Computed values

## monoclinic ordered Sn₀.₇₅Ge₀.₂₅O₂ (C2/m)
DFT-PBEsol results
volume: 11.5 Å^3/atom

## cubic ScNbIr₆B (F-43m)
DFT-PBE results
volume: 14.4 Å^3/atom

## trigonal Al₂GaP₂As (P3m1), +2% uniaxial strain parallel to [11-20]
DFT-PBE results
volume: 22.0 Å^3/atom

## monoclinic TaVS₅ (P2/m), P = 6 GPa
DFT-PBEsol results
volume: 17.5 Å^3/atom